Computed values

| formula | symmetry | system | functional | remark | electron affinity [eV] |
|---|---|---|---|---|---|
| orthorhombic Cu2NiO3 (100) | Pmmn, #59 | slab thickness = 5.9 Å | DFT-HSE06 | not the ground state; doubtful | 4.39 |